Calculated properties

## monoclinic AlGaSSe2 [Cm], Cm site ordering, fraction of unlike pairs = 71%
optB86b-vdW results
calculated energy gap: 1.73 eV

## trigonal Ba3O2P2S6 [P-3m1]
evGW0@r2SCAN results
calculated energy gap: 4.08 eV

## cubic Br6Cs2NaSb [Fm-3m]
DD-RSH-CAM results
calculated energy gap: 4.11 eV

## orthorhombic LiS3Ta [Pnma]
r²SCAN results
calculated energy gap: 0.82 eV

## hexagonal NbRh6V [P-6m2]
HSE results
calculated energy gap: 0.00 eV

## AgCdAlTe3 [Cm], +1.6% biaxial strain in the (001) plane
evGW@r2SCAN results
calculated energy gap: 1.59 eV

## trigonal ordered Mg2Zn0.5Hg0.5As2 [P3m1], -4.5% [0001] uniaxial strain, lateral dimensions fixed
WC results
remark: doubtful: the gap is so narrow that the bands may be crossed or inverted
calculated energy gap: 0.09 eV

## monoclinic I6NaTa [C2/m], (010) plane strained biaxially by +2%
mTASK results
calculated energy gap: 1.87 eV